First-principles data

[r2SCAN] Hf2CuZn16 (space group R3m): nearest-neighbour spacing d(Zn–Zn) = 2.45 Å, nearest-neighbour Cu–Zn distance = 2.56 Å, nearest-neighbour Hf–Cu distance = 2.93 Å, nearest-neighbour Hf–Zn distance = 2.97 Å
[r2SCAN+U] monoclinic NiAu2GaO6 (space group No. 15): nearest-neighbour Ni–O distance = 1.86 Å, nearest-neighbour Au–O distance = 1.97 Å, nearest-neighbour Ga–O distance = 1.97 Å
[r2SCAN] trigonal RbNaZn2P2 (space group No. 164): nearest-neighbour Zn–P distance = 2.34 Å, nearest-neighbour Na–Zn distance = 3.13 Å, nearest-neighbour Rb–P distance = 3.57 Å
[r2SCAN] monoclinic manganese monosilicide (space group No. 14): nearest-neighbour Mn–Si distance = 2.37 Å
[r2SCAN+rVV10] triclinic Rb2Ag2ZrTeS3 (space group No. 1): nearest-neighbour Zr–S distance = 2.41 Å, nearest-neighbour Ag–S distance = 2.56 Å, nearest-neighbour Zr–Te distance = 2.78 Å, nearest-neighbour Rb–S distance = 3.48 Å
[r2SCAN] orthorhombic Ca2AgIn3 (space group No. 25): nearest-neighbour Ag–In distance = 2.78 Å, nearest-neighbour spacing d(In–In) = 2.89 Å, nearest-neighbour Ca–In distance = 3.28 Å, nearest-neighbour Ca–Ag distance = 3.29 Å
[r2SCAN+rVV10] triclinic C20H16Cl2N4O8Pt (space group No. 2): nearest-neighbour H–C distance = 1.08 Å, nearest-neighbour N–C distance = 1.34 Å, nearest-neighbour O–Cl distance = 1.45 Å, nearest-neighbour N–Pt distance = 2.02 Å
[r2SCAN+rVV10] triclinic C12H24N10O8Zn (space group No. 2): nearest-neighbour O–H distance = 0.98 Å, nearest-neighbour C–H distance = 1.08 Å, nearest-neighbour spacing d(N–N) = 1.31 Å, nearest-neighbour C–N distance = 1.33 Å, nearest-neighbour spacing d(C–C) = 1.39 Å, nearest-neighbour Zn–O distance = 2.06 Å
[r2SCAN] tetragonal ThMn4Al8 (space group No. 139): nearest-neighbour spacing d(Mn–Mn) = 2.56 Å, nearest-neighbour Mn–Al distance = 2.60 Å, nearest-neighbour Th–Al distance = 3.12 Å
[r2SCAN+rVV10] triclinic C9H19Cl2N3O5Pt (space group No. 2): nearest-neighbour Pt–Cl distance = 2.32 Å
[r2SCAN] rhombohedral SrAg4In2Al (space group No. 166): nearest-neighbour Ag–Al distance = 2.62 Å, nearest-neighbour Ag–In distance = 2.71 Å, nearest-neighbour Sr–Ag distance = 3.43 Å
[r2SCAN] tetragonal ZrTiN2 (space group No. 141): nearest-neighbour Ti–N distance = 2.15 Å, nearest-neighbour Zr–N distance = 2.22 Å
[r2SCAN] monoclinic Cr2Ni6Ru (space group No. 12): nearest-neighbour spacing d(Ni–Ni) = 2.46 Å, nearest-neighbour Cr–Ru distance = 2.50 Å
[r2SCAN] ScMg12 (space group I4/mmm): nearest-neighbour spacing d(Mg–Mg) = 2.90 Å, nearest-neighbour Sc–Mg distance = 3.56 Å
[r2SCAN+rVV10] monoclinic TlBiCdTe3 (space group No. 11): nearest-neighbour Cd–Te distance = 2.82 Å, nearest-neighbour Bi–Te distance = 2.98 Å, nearest-neighbour Tl–Te distance = 3.38 Å
[r2SCAN] LaMgPd4Sn2 (space group R-3m): nearest-neighbour Mg–Pd distance = 2.63 Å, nearest-neighbour Pd–Sn distance = 2.69 Å, nearest-neighbour La–Pd distance = 3.18 Å
[r2SCAN] Pd4PtInGe (space group P4/mmm): nearest-neighbour Pd–Ge distance = 2.50 Å, nearest-neighbour Pt–In distance = 2.84 Å
[r2SCAN] monoclinic Y8RhAg2 (space group No. 12): nearest-neighbour Y–Ag distance = 2.87 Å, nearest-neighbour Y–Rh distance = 2.89 Å
[r2SCAN] L12 Pt3In (space group Pm-3m): nearest-neighbour Pt–In distance = 2.84 Å, nearest-neighbour spacing d(Pt–Pt) = 2.84 Å
[r2SCAN] cubic MgPdAgGe (space group No. 216): nearest-neighbour Mg–Ag distance = 2.76 Å, nearest-neighbour Mg–Pd distance = 2.76 Å, nearest-neighbour Pd–Ge distance = 2.76 Å
[r2SCAN+rVV10] orthorhombic Ag2ZnBr2Cl2 (space group No. 31): nearest-neighbour Zn–Cl distance = 2.25 Å, nearest-neighbour Zn–Br distance = 2.41 Å, nearest-neighbour Ag–Cl distance = 2.54 Å
[r2SCAN+rVV10] trigonal La2GaAlBr2 (space group No. 156): nearest-neighbour Ga–Al distance = 2.54 Å, nearest-neighbour La–Br distance = 3.08 Å
[r2SCAN] Y2MgCu (space group P4/mmm): nearest-neighbour Y–Cu distance = 2.99 Å, nearest-neighbour Y–Mg distance = 3.39 Å
[r2SCAN] orthorhombic Ta2P (space group No. 58): nearest-neighbour Ta–P distance = 2.48 Å